TiSi2 (space group Fddd), germanium atoms randomly occupying silicon lattice sites, 11.9 per 100 lattice sites, or 18% of the Si sites by LDA on PBEsol geometries → DOS at EF 0.39 states/(eV atom)
OH-terminated α-cristobalite SiO2(101) with 4.9 single Si-OH groups per nm², band of the Hf-O stretch of OH bonded to Hf (mixed with the bend of OH bonded to Hf; the 2nd highest in wavenumber of 3 such; one mode per cell) at the reacting site before the step Hf-O-H* + ZrCl4 → Hf-O-ZrCl3* + HCl (earlier: HfCl4 binds at O-H and loses Cl as HCl, then H2O replaces the grafted group's Cl with OH, releasing HCl (three times)), 1.6 nm² cell by r²SCAN+rVV10 → average length of the bonds undergoing the stretching vibration 1.984 Å, longitudinal interatomic force constant (Cartesian IFC) of the bond 17.5 eV/Å²
single Rh adatom at an W-substituted B-type step of Rh(111), with every second edge atom replaced by W by transition-state theory on RPBE with PBEsol's prefactor (remark: the same calculation in r2SCAN+rVV10 missed its lab check on barriers; the added element's arrangement is assumed) → terrace hopping rate per path at 25 °C 4.4e+07 s⁻¹, terrace hopping rate per path at 100 °C 4e+08 s⁻¹, terrace hopping rate per path at 250 °C 4.9e+09 s⁻¹, terrace hopping rate per path at 400 °C 2e+10 s⁻¹
amorphous HfO2 on amorphous Al2O3, O atom (bonded to 1 Al at 1.74 Å and 2 Hf at 1.99 to 2.76 Å; 3.2 Å from the defect's centre; 1.3 Å into the amorphous Al2O3 from the interface) at an O vacancy (charge -2; 0.5 Å into the amorphous Al2O3 from the interface) in a stack by r²SCAN ΔSCF on HSE06 geometries (remark: atoms' shifts narrowly missed their lab check; one small model of the interface; the band offset between the layers probably has the wrong sign) → core-level shift (CLS) of O 1s from its mean binding energy inside the pristine (defect-free) amorphous HfO2 -0.31 eV
the gas-phase dissociative electron attachment e⁻ + AlCl2(OPh) → AlCl2⁻ + OPh by r²SCAN-D4//ωB97X-D3(BJ) (remark: not checked against measurements) → Eth (thermochemical, 0 K) 1.75 eV
zinc-blende Si0.5Ge0.5 (space group F-43m), Ru_Si defect, an ordered alloy, in its lowest form at each charge by HSE06 (remark: the same atoms are lower as another defect; not checked against measurements) → hydrostatic strain-induced shift in formation energy for charge state q = 0 at ΔV/V = -1.5% -8 meV, hydrostatic strain-induced shift in formation energy for charge state q = 0 at ΔV/V = +1.5% 9 meV, ΔEf at -2% biaxial strain in the (001) plane, lowest-energy defect orientation, q = 0 -26 meV, ΔEf at +2% biaxial strain in the (001) plane, lowest-energy defect orientation, q = 0 7 meV, E_form(ε = -1%) − E_form(ε = 0), uniaxial σ ∥ [110], q = 0, lowest-energy orientation -5 meV, E_form(ε = +1%) − E_form(ε = 0), uniaxial σ ∥ [110], q = 0, lowest-energy orientation 2 meV
NH2/NH-terminated β-Si3N4(0001) with 6.0 NH2 nm⁻² and 6.0 NH nm⁻², Si atom (in C4H11NSi; bonded to 2 H and N, and to N of the surface) of the adsorbed product of the step N-SiH2(NEt2)* + H → N-SiH2(NEtCHMe)* + H2 (earlier: SiH2(NEt2)2 binds at N-H and loses NEt2 as HNEt2), coverage 0.67 per nm² by r²SCAN ΔSCF on r²SCAN+rVV10 geometries (remark: its lab check passed, but had no case like this; the product may have lower forms) → BE(Si 2p3/2) relative to E_vac of the surface prior to adsorption (single-line experimental calibration) 105.14 eV, Si 2p3/2 core-level shift with respect to the substrate line 0.47 eV, Si 2p3/2 BE shift from the substrate line (initial-state part only) 0.06 eV, final-state term of ΔEB(Si 2p3/2) relative to the substrate peak 0.41 eV
F on O's site in amorphous In-Zn oxide (In:Zn = 2:1), mean over 3 sites with 2 In around the defect's anion, Fermi level at the conduction band minimum, against ½F2 and ½O2 by HSE06 (remark: a learned potential made the glass; not checked against measurements; some sites trap no further electrons) → energy of formation for charge state +1 -1.41 eV